Calculated properties

CdGa4P4Se [R3m] by DFT-PBEsol => elastic constant C13 40.60 GPa, elastic constant C33 161.6 GPa, elastic constant C44 33.80 GPa, Poisson's ratio (Hill average) 0.272, longitudinal speed of sound in a polycrystal 5.351 km/s, transverse speed of sound in a polycrystal 2.996 km/s